crystal  space group  case  theory  remark  result
zinc blende silicon carbide  -  Pt replacing C, charge +2, no free-carrier scattering, 1e20 defects/cm³  r²SCAN + T-matrix and Boltzmann transport  this method missed its lab check on dopants that give free carriers; the defect's scattering is probably a little low  avg. phonon-defect scattering rate (ΔIFC only, f = 2 THz) 0.10 ns⁻¹; avg. phonon-defect scattering rate (ΔIFC only, f = 3 THz) 0.60 ns⁻¹; avg. phonon-defect scattering rate (ΔIFC only, f = 4 THz) 2.6 ns⁻¹; avg. phonon-defect scattering rate (ΔIFC only, f = 6 THz) 230 ns⁻¹; avg. phonon-defect scattering rate (ΔIFC only, f = 8 THz) 100 ns⁻¹; avg. phonon-defect scattering rate (ΔIFC only, f = 12 THz) 88 ns⁻¹
bare, unpassivated (110) GaAs  -  surface Ga atom (bonded to 3 As, and to S of the adsorbate; 0.4 Å below the adsorbate-free surface's top heavy atom) beside intact adsorbed EtSH, coverage 0.74 per nm²  PBEsol ΔSCF on r²SCAN+rVV10 geometries  its lab check passed, but had no case like this  Ga 2p3/2 binding energy shift relative to the substrate peak 0.08 eV
gas-phase electron-impact dissociative ionization e + IrH(PF3)4 → IrH(PF3)3⁺ + PF3 + 2e  -  -  B2GP-PLYP-D3(BJ)//ωB97X-D3(BJ)  not checked against measurements  thermodynamic threshold (T = 0 K) 10.52 eV
model SiOCH: methylated a-SiO2, 2.8 Si-CH3 nm⁻², 1.4 OH nm⁻²  -  (benzene)(1,3-cyclohexadiene)ruthenium adsorbed, 1.45 nm² cell  optB88-vdW//r²SCAN+rVV10  not checked against measurements; one patch of a glass that a learned potential made; the slab may have a lower form  molecular adsorption energy, E(surface + molecule) − E(surface) − E(molecule) -0.97 eV
an interstitial O2 molecule in amorphous In2O3  -  charge -2, as a peroxide ion, with O bonded to In at 2.24 Å, In at 2.35 Å, In at 2.51 Å, and O bonded to In at 2.28 Å, In at 2.28 Å  DFT (r2SCAN)  a learned potential made the glass  bond length d(O-O) 1.490 angstrom; highest defect-mode frequency in the harmonic, fixed-host approximation 847 cm-1; mean q_Bader of that O -0.71 e
C-doped monoclinic Hf0.5Zr0.5O2 (P21/c) with 6.25% of cation sites substituted  -  stress-free, one quasi-random Hf15Zr15C2O64 cell  DFT (LDA)  not checked against measurements  mean electronic dielectric constant 4.95
rock salt titanium carbide  Fm-3m  F interstitial migration, path: the lowest for long-range travel  DFT-PBEsol  a rival form or path lies close; not checked against measurements  lowest principal value of the elastic dipole difference, saddle point minus orientation-averaged ground state (positive = expansive) -7.0 eV; middle eigenvalue of ΔP = P_saddle − ⟨P_ground state⟩, with ⟨ ⟩ the average over orientations (positive for lattice expansion) 10.1 eV; largest principal value of the saddle-point elastic dipole tensor relative to the orientationally averaged ground-state dipole tensor (positive for lattice expansion) 11.1 eV
CaPt2Ge2  P4/nmm  r2SCAN structure  PBEsol + Boltzmann transport with a constant mean free path  not checked against measurements  three-axis average of the transverse orbital MR at a field-mean free path product of 100 T nm 2.9 %; three-axis average of the transverse orbital MR at a field-mean free path product of 1000 T nm 83 %; longitudinal orbital MR ratio [ρ(B) − ρ(0)]/ρ(0) at Bℓ = 100 T nm, three-axis mean 1.1 %; longitudinal orbital MR ratio [ρ(B) − ρ(0)]/ρ(0) at Bℓ = 1000 T nm, three-axis mean 23 %
MoOI2 adsorbed on Si-terminated Mo5Si3(110)  -  -  optB88-vdW//rev-vdW-DF2  the same calculation in rev-vdW-DF2 missed its lab check on binding energies  free energy of adsorption with harmonic vibrational contributions at 200 °C and 10 Pa -3.06 eV; free energy of adsorption with harmonic vibrational contributions at 300 °C and 10 Pa -2.73 eV; free energy of adsorption with harmonic vibrational contributions at 400 °C and 10 Pa -2.41 eV
an N dangling bond (backed by two Si) near the interface of Si3N4 on the polar faces of GaN  -  2.4 Å into the amorphous Si3N4 from interface 2, the N face, (000-1), of GaN against Si3N4, total charge +1, reaction: N-H + H on an anion → bare N + H2  HSE06 + transition-state theory with a kT/h prefactor  one path at one site in one model; not checked against measurements  lg(k_f/s⁻¹), ZPE-corrected, at 125 °C -22.9; lg(k_f/s⁻¹), ZPE-corrected, at 400 °C -8.0
a-InGaZnO (In:Ga:Zn = 10:1:1)  -  O atom (bonded to 4 In at 2.11 to 2.39 Å), defect-free, quenched sample 1  DFT (r2SCAN)  such values missed their lab check; a learned potential made the glass  electric quadrupole coupling constant C_Q of the O-17 nucleus 3.31 MHz; electric field gradient asymmetry parameter 0.31
gas-phase dissociative ionization e⁻ + AuMe(NH3) → Au(NH3) + CH3⁺ + 2 e⁻  -  -  CCSD(T)//ωB97X-D3(BJ)  not checked against measurements  thermodynamic threshold (T = 0 K) 13.19 eV
one oxygen atom introduced into the amorphous Ru70Ta30 structure  -  mean over cells, no tunneling  PBEsol + harmonic transition-state theory on rescaled r²SCAN geometries and vibrations  not checked against measurements; a most stable site has a host atom moved to another place, and a lower one may have been missed; for H in metallic glasses such barriers are mostly above the measured ones; a learned potential made the glass; may be off by several orders of magnitude  base-10 logarithm of the diffusivity in m²/s at 25 °C -39.4; base-10 logarithm of the diffusivity in m²/s at 100 °C -32.8; base-10 logarithm of the diffusivity in m²/s at 400 °C -21.2
amorphous In-Ga oxide (In:Ga = 1:1)  -  O atom (bonded to 2 In and 1 Ga; 2.81 Å from the defect) at an O vacancy holding two H (charge 0; as two H on metals; the missing O was bonded to 1 In and 2 Ga; nearest metals Ga at 1.8 Å, In at 2.1 Å, Ga at 2.9 Å, Ga at 3.0 Å and Ga at 3.3 Å)  DFT (r2SCAN)  such values missed their lab check; a learned potential made the glass; includes a lasting rearrangement of the glass  electric quadrupole coupling constant C_Q of the O-17 nucleus 5.60 MHz; electric field gradient asymmetry parameter 0.44
thermal ALD of Ru on Ru(0001) from RuOF4, then CH3CH2I, then H2  -  doses: 10 Pa for 2 s then 100 Pa for 10 s then 100 Pa for 10 s, with 5 s purges  a mean-field microkinetic model on r²SCAN+rVV10//rev-vdW-DF2 (worse than guessing on published processes)  this model missed its lab check; no growth of Ru, with solid RuO2 favoured; that may be false, as this functional puts deposition too far uphill  net Ru atom uptake per ALD cycle at 100 °C 0.00 atoms/nm²
wurtzite AlN with Zn on 12.5% of the cation sites and Hf on 12.5% of the cation sites  -  stress-free, one quasi-random Al36Zn6Hf6N48 cell  r²SCAN+rVV10  -  effective coordination number around N 3.8; mean bond length at N sites 1.922 angstrom
the reaction 2 RuCp2(g) + 3 SiH3CH3(g) → Ru2Si3(s) + 23/2 C2H2(g) + 15/2 H2(g)  -  -  ωB97M(2) with measured sublimation enthalpies and rev-vdW-DF2's formation energy of the solid  the same calculation in ωB97M-V missed its lab check  reaction enthalpy at 298 K 22.38 eV
amorphous InGaZnO4  -  Zn atom (bonded to 4 O; 3.97 Å from the defect) at an O vacancy holding two H (charge 0; as two H on metals; the missing O was bonded to 1 In, 1 Ga and 1 Zn; nearest metals Ga at 1.9 Å, Zn at 2.3 Å, In at 2.5 Å, Ga at 2.8 Å and Ga at 3.1 Å)  DFT (r2SCAN)  not checked against measurements; a learned potential made the glass; includes a lasting rearrangement of the glass; with the core hole its sign may differ  ΔE_B(Zn 1s, initial state) with respect to the pristine-film Zn average -0.21 eV; initial-state chemical shift of the Zn 1s XPS binding energy from the same atom's defect-free value -0.06 eV
HfSiO4 (amorphous)  -  reaction Si-O + H2O → Si-OH + H-O of one molecule with one Si-O bond, at one 1.62 Å bond picked as typical, with the attacked Si bonded to 4 O, and the leaving O to 2 Si at an angle of 133° to the bond  rev-vdW-DF2 on r²SCAN+rVV10 geometries  not checked against measurements; a learned potential made the glass; the search is unsure in glasses with a metal  energy of the pre-reaction complex relative to the gas-phase molecule and the bare glass -0.33 eV
amorphous Ta2N (a-Ta2N)  -  melt-quenched, atoms at rest  PBEsol + Kubo-Greenwood  the same calculation in r2SCAN missed its lab check on glasses; a learned potential made the glass  residual electrical resistivity ρ_res 202 μΩ-cm
amorphous In-Ga-Zn oxide (In:Ga:Zn = 3:1:1)  -  In atom (neighbours O at 2.12, 2.18, 2.19, 2.23, 2.25 and 2.30 Å; nearest metal Zn at 3.10 Å; 4.81 Å from the defect) at an O vacancy (charge +1; the missing O was bonded to 1 In and 3 Zn; nearest metals In at 2.1 Å, Zn at 2.2 Å, Zn at 2.5 Å, Zn at 2.7 Å and Zn at 3.3 Å)  LAK on r²SCAN geometries  not checked against measurements; a learned potential made the glass; it may ionize in a larger cell; the isotropic part lacks core polarization; this form is never the stable one in HSE06  ¹¹⁵In Fermi contact hyperfine coupling 147 MHz; weakest principal hyperfine coupling to the indium-115 nucleus 145 MHz; principal ¹¹⁵In hyperfine coupling constant of intermediate magnitude 145 MHz; largest-magnitude eigenvalue of the In-115 hyperfine matrix 150 MHz
cubic yttrium oxide  Ia-3  Zr replacing Y, in its lowest form at each charge  DFT (r2SCAN)  the supercell may bias an open shell's anisotropy; not checked against measurements  strain derivative of the formation energy in charge state 0 under tensile biaxial strain in the (001) plane 44 meV/%; rate of change of the formation energy with uniaxial-stress tensile strain along [110], q = 0, lowest value over orientations 6 meV/%; highest slope of formation energy vs. tensile strain among defect orientations, uniaxial stress along [110], charge 0 29 meV/%
gas-phase reaction Se(OMe)2 + H2O → Se(OH)(OMe) + MeOH  -  -  ωB97M-V//PBE0-D3(BJ)  not checked against measurements  enthalpy of reaction at 298 K 13.3 kJ/mol; Δ_rG (298 K, 1 bar) 7 kJ/mol; Δ_rG (500 K, 1 bar) 2 kJ/mol; Δ_rG (700 K, 1 bar) -2 kJ/mol
transition state in the aqueous cleavage of the Ge-H bond of Ge(SiH3)2F-H (a cluster model of SiGe) by HF2⁻  -  3 further explicit waters, etchant at 1 mol/L, direct path with no adduct; at this point: 2 Ge-F bonds form, Ge-H breaks and H transfer  B3LYP-D4/C-PCM  -  distance between the central Ge and the leaving H 1.896 angstrom; imaginary frequency magnitude 337 cm-1
gas-phase reaction V(O)Me3 → V(O)Me2 + Me  -  -  r²SCAN-D4//PBE0-D3(BJ)  -  DH_298 (bond dissociation enthalpy) 245.3 kJ/mol
surface reaction Al(CH3CH(CH2)CH3)2Br(ads) → Al(CH3CH(CH2)CH3)Br(ads) + CH3CH(CH2)CH3(ads) on Al3Ti(110) with Al termination  -  -  RPBE//rev-vdW-DF2  no saddle, as the path falls straight to the products  barrier along the proposed path, relative to the adsorbed reactant 0.01 eV; E_a,app along the proposed path (gas-phase reactant as reference) 0.01 eV
Ru-for-Mo substitution in a freestanding 2H-phase MoSe2 monolayer  -  -  dielectric-dependent range-separated hybrid r²SCAN  such values missed their lab check  trap level E_t − E_v (1+/2+) 0.20 eV; trap depth E_c − E_t (1+/2+) 2.24 eV; ε(+2/+1) − E_vac -5.79 eV; trap level E_t − E_v (0/1+) 1.04 eV; donor ionization energy (0/1+) 1.40 eV; ε(+1/0) − E_vac -4.95 eV
B1 magnesium oxide  -  O monovacancy, charge +1, spin 1/2, about Oh symmetry, nucleus: O with 6 Mg at 2.09 to 2.11 Å, 4.65 Å from the atom with the most spin, mean of 12 alike  hybrid DFT (HSE06)  -  smallest-magnitude principal value of the ¹⁷O hyperfine tensor -0.95 MHz; intermediate-magnitude principal value of the ¹⁷O hyperfine tensor -0.97 MHz; ¹⁷O A-tensor eigenvalue of largest magnitude -1.34 MHz; core-polarization contribution to the ¹⁷O isotropic hyperfine coupling constant 0.04 MHz
Zr  P63/mmc  N migration by the interstitial mechanism, at the highest saddle for diffusion in three dimensions, N next to 4 Zr  DFT (r2SCAN)  -  ħω of N (softer of two modes perpendicular to the path, fixed host) 65 meV; higher N vibrational frequency ħω normal to the jump path in a rigid host lattice 80 meV
gaseous C6H5Cl⁻  -  doublet, much stretched, anion of: chlorobenzene  ωB97X-D3(BJ)  the ion is at best metastable  shortest d(C–Cl) 2.634 angstrom; shortest C-C distance 1.381 Å; shortest d(C–H) 1.087 angstrom
amorphous In-Zn oxide (In:Zn = 1:3)  -  Zn atom (bonded to 4 O; 3.57 Å from the defect) at interstitial H (charge -1; as H on metal; nearest metals Zn at 1.7 Å, Zn at 1.7 Å, Zn at 2.6 Å, In at 3.0 Å and Zn at 3.1 Å)  LAK on r²SCAN geometries  such values missed their lab check; a learned potential made the glass; usually not the lowest form at this charge; includes a lasting rearrangement of the glass; the sign means little, as η is near 1  C_Q (e²qQ/h) of ⁶⁷Zn 13.5 MHz
adsorbate-free monoclinic HfO2(-111) surface  -  ordered monolayer of the sulfonic acid C18H38O3S (R-SO3H → RSO3* + H*, R = octadecyl, H* on a surface anion), 2.29 molecules per nm², 1 per cell  rev-vdW-DF2  this kind of calculation missed its lab check; such changes were mostly too negative  change in work function after coating, taken as the vacuum-level step with band bending neglected -1.31 eV